{"formula": "TaTi2Al4", "sg": "I4/mmm, no. 139", "xc": "PET-MAD-S 1.6 (machine-learned potential)", "lowest zone-center optical phonon frequency (negative if imaginary) [cm⁻¹]": 111.7}